crystal, case, method, r_Nb–N (bond cleaved in the reaction) [angstrom], Mayer bond order of the reaction's scissile Nb–N bond, r_H–I (bond cleaved in the reaction) [angstrom], Mayer bond order of the reaction's scissile H–I bond, Nb-I bond distance (bond that forms during the reaction) [angstrom], Mayer bond order (MBO) of the Nb–I bond created during the reaction
product complex of Nb(N(CH₃)₂)5 + HI → Nb(N(CH₃)₂)4I + HN(CH₃)₂ (gas-phase protolysis), S = 0, ωB97X-D3(BJ), 2.47, 0.30, 2.70, 0.05, 2.91, 0.92